First-principles data

compound  symmetry  case  theory  result
ZrNH  F-43m  -  the relaxation of a second structure type (r2SCAN)  ΔEg (DFT, original → ZrBeSi-type structure) -0.60 eV; relative volume change on going to the ZrBeSi-type phase -15.6 %
Mg5Ni2O8  I4/mmm  -  r2SCAN+U  bulk elastic modulus 151 GPa
Cr2NbO6  P2/c  -  r2SCAN+U  E_f -2.46 eV per atom
GeTaSe4  P21  -  r2SCAN+rVV10  volume per atom 23.1 Å3/atom
PtIrBr7  P21/c  no spin  r2SCAN+rVV10  computed band gap 0.76 eV
WNiRu  P4/nmm  -  r²SCAN  computed band gap 0.00 eV
RuIrO5  Cc  -  r2SCAN+rVV10  computed band gap 0.00 eV
LaSc2N3  P-3m1  -  r²SCAN  crystal density 5.53 g cm⁻³; signed distance to the hull of all other phases (positive above) 178 meV/atom; cohesive energy per atom 6.18 eV per atom
Co2NiCu3As3  C2/m  -  r2SCAN+rVV10  volume per atom 12.7 Å3/atom
LaFe4Al8  P1  j: 0.76, double counting: fixed, kelvin: 600  PBEsol+DMFT at 600 K with J = 0.76 eV and a fixed double counting  proportion of states on the magnetic ions at the poorer edge of the DMFT band gap, defined as 0 if the gap is absent or set by a broad band 0.00 %
BaAuGaO4  Pnna  -  r²SCAN  volume per atom 14.9 Å3/atom
ScRhB  P-62m  -  r²SCAN  magnetic moment 0.00 Bohr magnetons per atom
Ta3Te5  P21/m  -  r2SCAN+rVV10  volume per atom 25.7 Å3/atom
Mn(NH2)2  P42/nmc  -  r2SCAN+rVV10  crystal density 2.39 g cm⁻³; signed distance to the hull of all other phases (positive above) 42 meV/atom; cohesive energy per atom 3.59 eV per atom
BaMg2Te3  Cmcm  -  r²SCAN  computed minimum direct band gap 2.05 eV
Li2MgAs2  P4/mbm  -  r2SCAN+rVV10  E_f -0.58 eV per atom
W4Tc  I4/m  -  revTPSS  volume per atom 15.4 Å3/atom
LiMg2CoFeS5  P1  -  r²SCAN  magnetic moment 0.20 Bohr magnetons per atom
MnAl3Ge  Pmm2  -  r²SCAN  magnetic moment 0.00 Bohr magnetons per atom
Ni2Pd6Te  Cmmm  -  PBEsol  crystal density 10.74 g cm⁻³; signed distance to the hull of all other phases (positive above) 87 meV/atom; electronic density of states at the Fermi level N(EF) 1.34 per eV per atom
SiAs4O12  P21/c  -  r²SCAN  bulk elastic modulus 71 GPa
ScInHfS5  P-1  -  r2SCAN+rVV10  volume per atom 22.3 Å3/atom
Bi2CrSbS6  P21/m  -  r2SCAN+rVV10  E_f -0.55 eV per atom
Sr2Th4H13  Pmm2  -  r²SCAN  E_f -0.59 eV per atom